## C2H9GeNO in Pnma, orthorhombic
r²SCAN+rVV10 shifted to the HSE06 gap results
refractive index at 589 nm (along a): 1.62
refractive index at 589 nm (along b): 1.60
refractive index at 589 nm (along c): 1.66

## FrSmO2 in R-3m, rhombohedral
r²SCAN shifted to the HSE06 gap results
refractive index at 589 nm (across c): 2.04
refractive index at 589 nm (along c): 1.96

## BaSnH2Cl8 in P-1
r²SCAN+rVV10 shifted to the HSE06 gap results
refractive index at 589 nm (at 35° from a): 1.74
refractive index at 589 nm (at 39° from b): 1.76
refractive index at 589 nm (at 15° from c): 1.85

## C15H16O2S2 in P-1, triclinic
r²SCAN+rVV10 shifted to the HSE06 gap results
refractive index at 589 nm (nearly perpendicular to the bc plane): 1.63
refractive index at 589 nm (at 23° from b): 1.96
refractive index at 589 nm (at 40° from c): 2.01

## SrNiC2 in Amm2, orthorhombic
r²SCAN shifted to the HSE06 gap results
refractive index at 589 nm (along a): 4.01
refractive index at 589 nm (along b): 4.81
refractive index at 589 nm (along c): 4.99

## Li4Ra3P4 in Immm
r²SCAN shifted to the HSE06 gap results
refractive index at 589 nm (along a): 3.08
refractive index at 589 nm (along b): 3.22
refractive index at 589 nm (along c): 3.13

## LaNdCu2O2S2 in P4mm, tetragonal
r²SCAN shifted to the HSE06 gap results
refractive index at 589 nm (across c): 2.69
refractive index at 589 nm (along c): 2.53

## Ga2O3 (gallium sesquioxide) in R-3, rhombohedral
r²SCAN shifted to the HSE06 gap results
refractive index at 589 nm (across c): 1.94
refractive index at 589 nm (along c): 1.89
experimental value: Ga2O3 (C2/m): refractive index 1.93; Ga2O3 (β, C2/m): refractive index 1.89

## CaMn2O6 in C2/m
r²SCAN+U shifted to the HSE06 gap results
refractive index at 589 nm (along b): 2.12
refractive index at 589 nm (at 3° from c): 3.12
refractive index at 589 nm (nearly perpendicular to the bc plane): 5.14

## SrMo2O4(AsO4)2 in P21/c
r²SCAN shifted to the HSE06 gap results
refractive index at 589 nm (at 3° from a): 1.94
refractive index at 589 nm (along b): 1.97
refractive index at 589 nm (nearly perpendicular to the ab plane): 2.07

## CsScCrCl6 in C2, monoclinic
r²SCAN+U+rVV10 shifted to the HSE06 gap results
refractive index at 589 nm (at 42° from c): 1.66
refractive index at 589 nm (at 45° from a): 1.70
refractive index at 589 nm (along b): 1.70

## Ni(NH3)4(NO2)2 in C2/m, monoclinic
r²SCAN+U+rVV10 shifted to the HSE06 gap results
refractive index at 589 nm (along b): 1.52
refractive index at 589 nm (along a): 1.63
refractive index at 589 nm (perpendicular to the ab plane): 1.80
experimental value: Ni(NH3)4(NO2)2 (phase not stated): refractive index 1.598 (middle principal value)

## Mn2Fe3Ti(PO4)6 in P1, triclinic
r²SCAN+U shifted to the HSE06 gap results
refractive index at 589 nm (at 58° from c): 1.81
refractive index at 589 nm (at 14° from a): 2.24
refractive index at 589 nm (at 35° from c): 2.27

## C12H32CaO19 in C2
r²SCAN+rVV10 shifted to the HSE06 gap results
refractive index at 589 nm (at 5° from c): 1.55
refractive index at 589 nm (along b): 1.57
refractive index at 589 nm (nearly perpendicular to the bc plane): 1.60

## Na2BiSbS4 in P2/m
r²SCAN shifted to the HSE06 gap + spin-orbit coupling results
refractive index at 589 nm (perpendicular to the ab plane): 3.23
refractive index at 589 nm (along b): 4.00
refractive index at 589 nm (along a): 4.05

## TbAc2InO6 in P21/c
r²SCAN shifted to the HSE06 gap results
refractive index at 589 nm (nearly perpendicular to the ab plane): 2.02
refractive index at 589 nm (along b): 2.04
refractive index at 589 nm (at 6° from a): 2.05

## BaSrCa2Cl8 in P2/m
r²SCAN+rVV10 shifted to the HSE06 gap results
refractive index at 589 nm (at 28° from c): 1.66
refractive index at 589 nm (at 29° from a): 1.67
refractive index at 589 nm (along b): 1.69

## Rb3U2O7 in Cmcm, orthorhombic
r²SCAN+U shifted to the HSE06 gap results
refractive index at 589 nm (along a): 1.98
refractive index at 589 nm (along b): 2.00
refractive index at 589 nm (along c): 1.98

## Zn2Fe3VO8 in C2/m
r²SCAN+U shifted to the HSE06 gap results
refractive index at 589 nm (at 46° from c): 2.32
refractive index at 589 nm (along b): 2.43
refractive index at 589 nm (at 11° from a): 3.15

## Ba4RuIr2O10 in Cmc21, orthorhombic
r²SCAN shifted to the HSE06 gap results
refractive index at 589 nm (along a): 2.00
refractive index at 589 nm (along b): 2.74
refractive index at 589 nm (along c): 2.19

## NaTiVCl6 in C2/c, monoclinic
r²SCAN+U shifted to the HSE06 gap results
refractive index at 589 nm (at 7° from c): 1.83
refractive index at 589 nm (nearly perpendicular to the bc plane): 1.96
refractive index at 589 nm (along b): 2.11

## Tl2TcBrCl6 in P1, triclinic
r²SCAN+rVV10 shifted to the HSE06 gap results
refractive index at 589 nm (at 7° from b): 1.96
refractive index at 589 nm (at 34° from a): 2.49
refractive index at 589 nm (nearly perpendicular to the ab plane): 2.81

## CsAtO3 in R3m, rhombohedral
r²SCAN shifted to the HSE06 gap results
refractive index at 589 nm (across c): 2.26
refractive index at 589 nm (along c): 2.05

## MgHPO3·6H2O in R3, rhombohedral
r²SCAN+rVV10 shifted to the HSE06 gap results
refractive index at 589 nm (across c): 1.50
refractive index at 589 nm (along c): 1.49